formula  theory  result
Si–NH–Si dimer with H3C on the left Si atom and F on the right  DFT (PBE)  strain and steric energy 0.26 eV per dimer; electron removal energy 4.15 eV
H2N–Si(CH2)–CH2–Si–H dimer under +1.5% strain  DFT (PBE)  strain and steric energy 1.50 eV per dimer; electron removal energy 3.78 eV
Si–CH2–Si dimer with H3C on the left and NH2 on the right at −1% applied strain  DFT (PBE)  strain and steric energy 1.01 eV per dimer
HO–Si–S–Si–NH2 surface dimer  DFT (PBE)  strain and steric energy 0.15 eV per dimer